Calculated properties

formula; space group; case; method; remark; result
barium aluminum niobate; Fm-3m, cubic; -; HSE; -; computed E_g^dir 4.463 eV
NiCoHfSi2; I-4m2, tetragonal; -; HSE; -; ΔE_f -0.78 eV/atom
Co3MnBa2Sb4; C222, orthorhombic; -; r²SCAN; doubtful: it relaxed to a cell whose proportions differ from the given one's by over 8%; ΔE_f -0.42 eV/atom
ZnAsP; I212121; -; MACE-MPA-0 (machine-learned potential); -; bulk modulus K 44 GPa
TcLiF6; Fm-3m, cubic; -; AM05; without LO-TO splitting; highest phonon wavenumber at q = 0 (without LO–TO splitting) 678 cm^-1
NiSi; Pmmn; +1.5% shear strain between [010] and [100]; GGA-PBEsol; -; lowest zone-centre optic mode frequency (negative when imaginary) 179.8 cm^-1
germanium diphosphide; Pa-3, cubic; -; r²SCAN; -; D(E) averaged from about 0.4 eV below to about 0.4 eV above E_F 0.224 states/eV per atom
HgCdSTe; R3m, rhombohedral; -; MACE-MPA-0 (machine-learned potential); -; ΔE_f -0.33 eV/atom
ZnCdSe2; Cmmm; -; SevenNet-0 (machine-learned potential); -; average volume per atom 28.1 Å³/atom
Al2RhPd3Ta2; I4mm, tetragonal; -; GGA-PBEsol; -; "longitudinal acoustic velocity (polycrystalline average) 5.258 km/s; v_t (polycrystal) 2.718 km/s; Debye characteristic temperature from elastic data 370.0 K"
NbAlPb2O6; P4/mmm, tetragonal; -; r²SCAN+rVV10; -; ΔE_f -2.41 eV/atom
TiPdRhGa; I-4m2; -; SOGGA; -; "D(E) averaged from about 0.2 eV below to about 0.2 eV above E_F 0.490 states/eV per atom; avg. Fermi velocity v_F 2.261 10⁵ m/s"